Computed values

According to r2SCAN+rVV10, trigonal Co6Ge2Si4Zr in P3m1 (remark: doubtful: it includes the strain energy of another functional's geometry) has a ΔE_mix vs. P6/mmm ZrCo6Ge6 and P6/mmm ZrCo6Si6 of -3.516 meV per atom.